First-principles data

| Compound | System | Theory | Remark | Thermochemical threshold E_th(0 K) [eV] |
|---|---|---|---|---|
| the gas-phase dissociative electron attachment e⁻ + n-C3F7I → CF2ICF2 + CF3⁻ | parent molecule: heptafluoro-1-iodopropane | PBE0-D3(BJ)//ωB97X-D3(BJ) | not checked against measurements | 2.06 |